Simulation summary

With LDA, we obtain for rutile-type TiO<sub>2</sub> with 2 substitutional Al on the Ti sublattice and 1 vacancy on the O sublattice per 16-formula-unit cell (lowest arrangement found, (100) film at 0% biaxial strain, space group Fmm2, the ideal rutile cell's axes) (remark: not checked against measurements; functionals give different space groups) a lattice constant a of 4.536 Å, a lattice constant b of 4.536 Å, a lattice constant c of 2.912 Å, a volume per formula unit of 29.96 Å³ and a largest deviation of a cell angle from 90° of 1.1 degrees. With optB88-vdW//rev-vdW-DF2, we obtain for CH<sub>3</sub>CCHC(CH<sub>3</sub>)O* → CH<sub>3</sub>CCHC(CH<sub>2</sub>)O* + H* on Co/Si-terminated CoSi(100) (remark: the same calculation in rev-vdW-DF2 missed its lab check) an activation barrier from the adsorbed reactant of 0.60 eV. Calculations on the reaction Si-H* + RuO4 → Si-(RuO4·H)* on H-capped silicon (100)-(2×1) surface, one H on each atom of the dimers (simulation cell cross-section 1.18 nm²) with optB88-vdW//r2SCAN+rVV10 (remark: r2SCAN+rVV10 missed its lab check on barriers; a lower path may exist) yield a transition-state energy (relative to the separated reactants) of -0.33 eV. With PBEsol ΔSCF on r2SCAN+rVV10 geometries, we obtain for an O atom (bonded to C) of intact adsorbed CO on clean RuAl(110) surface (surface coverage 1.00 nm⁻²) (remark: not checked against measurements) a core-level O 1s binding-energy shift (relative to O bonded to C in gaseous CO, after adding the adsorbate-free surface's work function) of -6.12 eV. With r2SCAN+rVV10, we obtain for the reaction Mo(cht)(CO)3 → C10H7MoO3* + H* (by C-H scission; Mo(cht)(CO)3 = tricarbonyl(cycloheptatriene)molybdenum) at a full inhibitor layer of (dimethylamino)trimethylsilane (bound by SiMe3(NMe2) → SiC5H14N* + ½ H2; 2.0 per nm²), less one molecule per cell, on bare W(110) (1.48 nm² cell) (remark: an unconfirmed saddle; other bonds change too) a reacting C-H distance at the transition state of 1.51 Å, a reacting H-W distance at the transition state of 1.82 Å and a reacting C-W distance at the transition state of 2.25 Å. With HSE06, we obtain for Fe on In's site with added H near the interface of amorphous Al2O3 on bixbyite In2O3(001) (3.7 Å into the bixbyite In2O3 from interface 1) (remark: one site in one model; not checked against measurements) a binding energy (positive if bound) relative to a free H atom (charge +1 before and after) of 4.60 eV, a binding energy (positive if bound) relative to a free H atom (charge 0 before and after) of 2.37 eV, a binding energy (positive if bound) relative to a free H atom (Fermi level at the VBM of bixbyite In2O3) of 4.60 eV, a binding energy (positive if bound) relative to a free H atom (Fermi level at mid-gap of bixbyite In2O3) of 3.83 eV and a binding energy (positive if bound) relative to a free H atom (Fermi level at the CBM of bixbyite In2O3) of 2.53 eV. Calculations on the reaction [C5H7O2]* + HfCl4 → Cl* + [C5H7O2]HfCl3 at a full inhibitor layer of acetylacetone (enol) (bound by Hacac + NH2* → C5H7O2* + NH3; 3.4 per nm²), less one molecule per cell, on amorphous Si3N4 with 4.3 NH2 and 4.3 NH per nm² (1.16 nm² cell) with optB88-vdW//r2SCAN+rVV10 (remark: not checked against measurements; an unconfirmed saddle; its edge-sharing tetrahedra may be unusually reactive; one patch of a glass that a learned potential made; the slab has a lower form) yield a transition-state energy (relative to the separated reactants) of 0.38 eV and an activation barrier (from the adsorbed state) of 1.94 eV. With rev-vdW-DF2//PBE0-D3(BJ), we obtain for the gas-phase reaction CH3N(CH3)CH2CHNCH3 → CH3NCHCH2 + N(CH3)2 (remark: not checked against measurements) a reaction enthalpy at 298 K of 263.2 kJ/mol.